insertion channel of the gas-phase SiF₂ + B(CH₃)₃ reaction leading to CH₃B(CH₃)SiF₂CH₃; PBE0-D3(BJ) on a saddle from the learned potential OrbMol-v2 (remark: not checked against measurements; DFT didn't confirm this saddle); transition-state electronic energy relative to the separated reactants (singlet path): -25.5 kJ/mol
the gas-phase ligand exchange Rh(CH3)3F3 + Al(CH3)3 → Rh(CH3)4F2 + Al(CH3)2F; ωB97M-V on a saddle from the learned potential OrbMol-v2 (remark: not checked against measurements; DFT didn't confirm this saddle; a species has a lower, rearranged form); transition-state electronic energy relative to the separated reactants (doublet path, step 1 of 2): -239.2 kJ/mol; transition-state electronic energy relative to the separated reactants (doublet path, step 2 of 2): -337.0 kJ/mol
homogeneous gas reaction in which Ga(C₂H₅)₃ and Ga(CH₃)₃ swap ligands to yield Ga(C₂H₅)₂(CH₃) and Ga(C₂H₅)(CH₃)₂; r2SCAN-D4 on a saddle from the learned potential OrbMol-v2 (remark: not checked against measurements; DFT didn't confirm this saddle); transition-state electronic energy relative to the separated reactants (singlet path): -53.0 kJ/mol